DFT results

a 3-layer stack of InSe in AbbA BccB AbbA stacking (sites lettered from the bottom, anions in capitals, in an applied vertical field D/ε0, positive upward, atoms held fixed) was studied in r2SCAN+rVV10 (remark: not checked against measurements), where its computed E_CBM − E_VBM at -2 V/nm equals 1.170 eV, its computed E_CBM − E_VBM at -1 V/nm equals 1.261 eV, its computed E_CBM − E_VBM at -0.4 V/nm equals 1.288 eV, its computed E_CBM − E_VBM at 0 V/nm equals 1.293 eV, its computed E_CBM − E_VBM at 0.4 V/nm equals 1.288 eV and its computed E_CBM − E_VBM at 1 V/nm equals 1.261 eV.

a CuInP2S6-type monolayer of CuInP2S6 in its polar form (the polar form is taken with its dipole pointing up, in an applied vertical field D/ε0, positive upward, atoms held fixed) was studied in HSE06 on r2SCAN+rVV10 geometries (remark: not checked against measurements), where its computed E_CBM − E_VBM at -2 V/nm equals 2.818 eV, its computed E_CBM − E_VBM at 0 V/nm equals 2.843 eV and its computed E_CBM − E_VBM at 2 V/nm equals 2.855 eV.